Cu3PSe4 [Pmn21], V substituting for Cu (site 1 of 2), 1 in 12 by GGA-PBEsol => theoretical gap between filled and empty levels 0.082 eV
ordered GaP$_{0.25}$As$_{0.5}$Sb$_{0.25}$ [P-42m], neutral interstitial O atom, 32 atoms/cell by optB88-vdW => theoretical widest gap near the Fermi level 0.204 eV, theoretical gap between filled and empty levels 0.204 eV
Sn$_{2}$Si$_{7}$C [R3m] by LDA => density of states within about 0.4 eV of the Fermi level 0.129 states/eV per atom
C15 ZrMo$_{2}$, neutral Zr antisite on the Mo site, 24-atom host supercell, Zr-rich regime by SevenNet-l3i5 (machine-learned potential) => defect formation energy 0.24 eV
Mn3Ge2 [R-3m] by LDA (remark: doubtful: it includes the strain energy of another functional's geometry) => energy of formation 0.08 eV per atom
CaCuSb(11-20) slab [P6$_{3}$/mmc], t$_{film}$ = 6.6 Å by HSE => theoretical band gap 1.08 eV
Y$_{2}$IrNi$_{3}$Ga$_{4}$ [C222], Pt replacing Ni (4-fold site), 1 out of 9 by r²SCAN => density of states within about 0.4 eV of the Fermi level 0.565 states/eV per atom
YAsS(010) slab [Pnma], t$_{film}$ = 3.8 Å by HSE => ionization potential 5.62 eV
Hf$_{5}$TiN$_{6}$ [P2/m], neutral Ti antisite on the Hf site (site 3 of 3), relative to the pure elements, supercell of 24 atoms by GGA-PBEsol => defect formation energy 0.09 eV
Hf$_{2}$TiS$_{2}$Se$_{4}$ [P-3m1], Nb replacing Hf, 1 out of 8 by rev-vdW-DF2 => density of states within about 0.4 eV of the Fermi level 0.378 states/eV per atom
YRh$_{2}$Zn$_{4}$(001) slab [P4$_{2}$/mnm], t$_{film}$ = 10.3 Å by r²SCAN => surface energy 1.40 J/m²
ZrPtIn [F-43m], neutral Pt vacancy, relative to the pure elements, supercell of 24 atoms by SCAN+rVV10 (remark: doubtful: it includes the strain energy of another functional's geometry) => defect formation energy 3.43 eV
Y$_{2}$FeNiGe$_{4}$(010) slab [Amm2], t$_{film}$ = 10.2 Å by r²SCAN (remark: doubtful: the cells may differ in a second way, such as a distortion that only some of them made, so their differences needn't come from the stated change) => surface energy 1.08 J/m²
Ca$_{2}$AuGa(010) slab [Amm2], t$_{film}$ = 6.1 Å by HISS => theoretical band gap 0.00 eV
ordered PbS$_{0.2}$Te$_{0.8}$(010) slab [C2/m], t$_{film}$ = 9.0 Å by rev-vdW-DF2 (remark: doubtful: it includes the strain energy of another functional's geometry) => surface energy 0.40 J/m²
MnGa$_{3}$ [Fmmm] by HSE => longitudinal speed of sound in a polycrystal 3.907 km/s, transverse speed of sound in a polycrystal 2.136 km/s, elastic Debye temperature 277.1 K
NaScAg$_{2}$Cl$_{6}$ [R3] by HSE => lattice constant a 6.833 Å, lattice constant c 18.27 Å
PdAg$_{5}$ [Cmmm] by r²SCAN+rVV10 => density of states within about 0.4 eV of the Fermi level 0.258 states/eV per atom
RbYTlInI$_{6}$ [R3] by DD-RSH-CAM => theoretical band gap 4.14 eV
LiC$_{2}$HO$_{2}$(010) slab [P-1], t$_{film}$ = 14.1 Å by r²SCAN => electron affinity 3.20 eV
GdZnAsO [P4/nmm], neutral Zn vacancy, 32 atoms/cell by GGA-PBEsol => theoretical widest gap near the Fermi level 0.673 eV, theoretical gap between filled and empty levels 0.000 eV
Na$_{5}$HCl$_{4}$ [I4/mmm] by GGA-PBEsol => hole mass (harmonic mean over directions) 2.858 m_e, shear modulus (Hill average) 15.44 GPa, Young's modulus (Hill average) 38.41 GPa, elastic constant C11 44.58 GPa, elastic constant C12 19.52 GPa
CaAuCuGe2 [I-4m2], neutral Cu vacancy, 25-atom cell, from the pure elements by r²SCAN => defect formation energy 0.57 eV
Mn$_{5}$Fe(010) slab [Cmmm], t$_{film}$ = 10.6 Å by MACE-MPA-0 (machine-learned potential) => surface energy 2.59 J/m²